## the reaction HCOOH* → HCOO* + H* on Rh(111) precovered with 3.0 PF3 per nm², 1.01 nm² cell
optB88-vdW//rev-vdW-DF2 results
remark: the same calculation in rev-vdW-DF2 missed its lab check on clean surfaces' barriers; the clean surface's value is doubtful
ΔE<sub>a</sub>,app (covered − clean), with gas-phase reference states: -0.06 eV

## reaction AlH3(N(CH3)3)* → AlH2(N(CH3)3)* + H* on Ru(0001) precovered with 2.5 acac per nm², 1.59 nm² cell, acac: acetylacetonate
rev-vdW-DF2 results
remark: this method missed its lab check on clean surfaces' barriers; the clean surface's cell may differ in width
ΔE<sub>a</sub>,app (covered − clean), with gas-phase reference states: 1.12 eV

## surface reaction CH<sub>3</sub>OH* → CH<sub>2</sub>OH* + H* on the (110) face of molybdenum with 1.1 preadsorbed C6H5CH3 per nm², surface cell area 1.75 nm²
RPBE//rev-vdW-DF2 results
remark: the clean surface's cell may differ in width
ΔE<sub>a</sub>,app (covered − clean), with gas-phase reference states: 0.17 eV

## MoOCl<sub>4</sub>* dissociation into MoOCl<sub>3</sub>* and Cl* on Si-terminated Mo<sub>3</sub>Si(110) with 14.8 preadsorbed H atoms per nm², surface cell area 1.35 nm²
RPBE//rev-vdW-DF2 results
remark: the saddle has no imaginary mode on a rigid slab; the layer rearranges into a higher form than its reference, and a lower one may exist
ΔE<sub>a</sub>,app (covered − clean), with gas-phase reference states: 0.66 eV

## the reaction H2* → 2 H* on Si-terminated IrSi(011) (axes b < a < c) precovered with 8.9 Cl per nm², 1.57 nm² cell
rev-vdW-DF2 results
remark: this method missed its lab check on clean surfaces' barriers; it binds differently on the clean surface; the clean surface's value is doubtful
ΔE<sub>a</sub>,app (covered − clean), with gas-phase reference states: -0.42 eV

## the reaction OH* → H* + O* on Si-terminated tetragonal WSi2(112) precovered with 14.5 O per nm², 1.24 nm² cell
r²SCAN+rVV10//rev-vdW-DF2 results
remark: the same calculation in rev-vdW-DF2 missed its lab check on clean surfaces' barriers; the layer has a lower arrangement that the search missed; the surface itself rearranges; the layer rearranges into a lower form than its reference; may include a further rebuilding of the surface
ΔE<sub>a</sub>,app (covered − clean), with gas-phase reference states: 0.12 eV

## reaction SiCl4* → SiCl3* + Cl* on Si-terminated C54-TiSi2(111) precovered with 3.3 (Cp) per nm², surface cell area 1.82 nm²
RPBE//rev-vdW-DF2 results
remark: the clean surface's cell may differ in width
ΔE<sub>a</sub>,app (covered − clean), with gas-phase reference states: 1.15 eV

## the reaction Co(iPr-amd)2* + H* → Co(iPr-amd)* + HiPr-amd* on Co/Si-terminated CoSi(100) precovered with 10.2 H per nm², 1.56 nm² cell, HiPr-amd: N,N'-diisopropylacetamidine, iPr-amd: N,N'-diisopropylacetamidinate
optB88-vdW//rev-vdW-DF2 results
remark: the same calculation in rev-vdW-DF2 missed its lab check on clean surfaces' barriers; the barrier may be far too high, as the path may not begin at the reactant's lowest pose; close to its periodic image, so may depend on the cell's size; the clean surface was searched harder than the layer; the clean surface's cell may differ in width; it binds differently on the clean surface
ΔE<sub>a</sub>,app (covered − clean), with gas-phase reference states: 2.75 eV

## the reaction Ru(acac)2(CO)2* → Ru(CH3C(O)CC(CH3)O)(acac)(CO)2* + H* on Al-terminated RuAl(100) precovered with 22.3 Ru per nm², 1.61 nm² cell, acac: acetylacetonate
r²SCAN+rVV10//rev-vdW-DF2 results
remark: the same calculation in rev-vdW-DF2 missed its lab check on clean surfaces' barriers; the program warned about an electronic state; the search may have missed a lower arrangement of the layer; the clean surface was searched harder than the layer; it binds differently on the clean surface
ΔE<sub>a</sub>,app (covered − clean), with gas-phase reference states: -1.58 eV

## reaction Cu(P(CH3)3)(acac)* → Cu(CH3C(O)CHC(CH2)O)(P(CH3)3)* + H* on Al-terminated θ-CuAl2(001) precovered with 5.5 C2H5 per nm², 1.83 nm² cell, acac: acetylacetonate
optB88-vdW//rev-vdW-DF2 results
remark: the same calculation in rev-vdW-DF2 missed its lab check on clean surfaces' barriers; the surface itself rearranges; the layer rearranges into a higher form than its reference, and a lower one may exist; it binds differently on the clean surface
ΔE<sub>a</sub>,app (covered − clean), with gas-phase reference states: 2.70 eV

## reaction SiCl4* → SiCl3* + Cl* on Si-terminated PtSi(011) (axes b < a < c) precovered with 3.8 PF3 per nm², surface cell area 1.58 nm²
optB88-vdW//rev-vdW-DF2 results
remark: the same calculation in rev-vdW-DF2 missed its lab check on clean surfaces' barriers; the layer has a lower arrangement that the search missed; the barrier may be too high, as the path starts above the reactants' lowest state; the surface itself rearranges; the layer rearranges into a higher form than its reference, and a lower one may exist; it binds differently on the clean surface
ΔE<sub>a</sub>,app (covered − clean), with gas-phase reference states: 0.47 eV

## the reaction Ir(CH2CHCHCH2)(Cp)* → Ir(CH2CHCHCH2)* + (Cp)* on Ir(211) precovered with 7.7 O per nm², 1.82 nm² cell
rev-vdW-DF2 results
remark: this method missed its lab check on clean surfaces' barriers; the barrier may be too high, as the path starts above the reactants' lowest state; the clean surface was searched harder than the layer; DFT didn't follow the whole path; the clean surface's value is doubtful
ΔE<sub>a</sub>,app (covered − clean), with gas-phase reference states: 3.91 eV

## the reaction Al(N(CH3)2)3* → Al(N(CH3)2)2* + N(CH3)2* on Al/Ni-terminated NiAl(110) precovered with 4.3 N(CH3)2 per nm², 1.64 nm² cell
r²SCAN+rVV10//rev-vdW-DF2 results
remark: the same calculation in rev-vdW-DF2 missed its lab check on clean surfaces' barriers; the barrier may be far too high, as the path may not begin at the reactant's lowest pose; the saddle has no imaginary mode on a rigid slab; the layer rearranges into a higher form than its reference, and a lower one may exist; the search may have missed a lower arrangement of the layer; it binds differently on the clean surface
ΔE<sub>a</sub>,app (covered − clean), with gas-phase reference states: 3.50 eV

## bond scission in Si<sub>3</sub>H<sub>8</sub>* yielding SiH<sub>3</sub>SiHSiH<sub>3</sub>* + H* on Si-terminated NiSi<sub>2</sub>(111) after adsorption of an additional 15.6 Si atoms nm⁻², surface cell area 1.15 nm²
rev-vdW-DF2 results
remark: this method missed its lab check on clean surfaces' barriers; it binds differently on the clean surface
ΔE<sub>a</sub>,app (covered − clean), with gas-phase reference states: 0.24 eV

## reaction MoOCl<sub>4</sub>* → MoCl<sub>4</sub>* + O* on Si-terminated tetragonal MoSi<sub>2</sub>(112) precovered with 6.5 CH<sub>3</sub> per nm², surface cell area 1.24 nm²
RPBE//rev-vdW-DF2 results
remark: the layer has a lower arrangement that the search missed; the saddle has no imaginary mode on a rigid slab; the surface itself rearranges; the layer rearranges into a higher form than its reference, and a lower one may exist; may include a further rebuilding of the surface; the clean surface's value is doubtful
ΔE<sub>a</sub>,app (covered − clean), with gas-phase reference states: 3.43 eV

## Ti(CH<sub>3</sub>)Cl<sub>3</sub>* + H* → TiCl<sub>3</sub>* + CH<sub>4</sub>* on Al-terminated Al<sub>3</sub>Ti(110) with a H precoverage of 17.1 per nm², surface cell area 1.4 nm²
RPBE//rev-vdW-DF2 results
remark: the layer rearranges into a higher form than its reference, and a lower one may exist; the search may have missed a lower arrangement of the layer; it binds differently on the clean surface
ΔE<sub>a</sub>,app (covered − clean), with gas-phase reference states: 1.21 eV

## the reaction Ta(CH3)3Cl2* → Ta(CH3)2Cl2* + CH3* on Si-terminated TaSi2(10-12) precovered with 13.8 H per nm², 1.53 nm² cell
optB88-vdW//rev-vdW-DF2 results
remark: the same calculation in rev-vdW-DF2 missed its lab check on clean surfaces' barriers; the surface itself rearranges; it binds differently on the clean surface
ΔE<sub>a</sub>,app (covered − clean), with gas-phase reference states: 1.07 eV

## the reaction Si3H8* → SiH3SiH2SiH2* + H* on Si-terminated CoSi2(111) precovered with 3.4 acac per nm², 1.49 nm² cell, acac: acetylacetonate
RPBE//rev-vdW-DF2 results
remark: the layer has a lower arrangement that the search missed; the clean surface's cell may differ in width; the clean surface's value is doubtful; it binds differently on the clean surface
ΔE<sub>a</sub>,app (covered − clean), with gas-phase reference states: 2.09 eV

## dissociation of adsorbed Al(CH<sub>3</sub>)<sub>3</sub> into adsorbed Al(CH<sub>3</sub>)<sub>2</sub> and CH<sub>3</sub> on the Al-terminated Al<sub>3</sub>Ta(110) surface precovered with 17.2 aluminum atoms per nm², surface cell area 1.4 nm²
optB88-vdW//rev-vdW-DF2 results
remark: the same calculation in rev-vdW-DF2 missed its lab check on clean surfaces' barriers; the surface itself rearranges; the clean surface was searched harder than the layer; it binds differently on the clean surface; the clean surface's value is doubtful
ΔE<sub>a</sub>,app (covered − clean), with gas-phase reference states: 0.20 eV

## SiH<sub>3</sub>Cl* → SiH<sub>3</sub>* + Cl* on NiSi(111) (Ni/Si-terminated) with 1.9 nm⁻² of preadsorbed acetylacetonate, 1.54 nm² cell, acac: acetylacetonate
rev-vdW-DF2 results
remark: this method missed its lab check on clean surfaces' barriers; the clean surface was searched harder than the layer; getting through the layer probably has a higher barrier; the clean surface's cell may differ in width; it binds differently on the clean surface
ΔE<sub>a</sub>,app (covered − clean), with gas-phase reference states: -0.43 eV

## reaction Ti(N(CH3)2)2Cl2* → Ti(N(CH3)2)2Cl* + Cl* on Al-terminated γ-TiAl(110) precovered with 3.7 N(CH3)2 per nm², surface cell area 1.37 nm²
optB88-vdW//rev-vdW-DF2 results
remark: the same calculation in rev-vdW-DF2 missed its lab check on clean surfaces' barriers; the program warned about an electronic state; the layer rearranges into a higher form than its reference, and a lower one may exist; it binds differently on the clean surface
ΔE<sub>a</sub>,app (covered − clean), with gas-phase reference states: 2.39 eV

## reaction Si2Cl6* → 2 SiCl3* on Ni-terminated δ-Ni2Si(100) (axes b < a < c) precovered with 3.8 CO per nm², surface cell area 1.05 nm²
rev-vdW-DF2 results
remark: this method missed its lab check on clean surfaces' barriers; the layer rearranges into a higher form than its reference, and a lower one may exist; DFT didn't follow the whole path; it binds differently on the clean surface; the clean surface's value is doubtful
ΔE<sub>a</sub>,app (covered − clean), with gas-phase reference states: 1.37 eV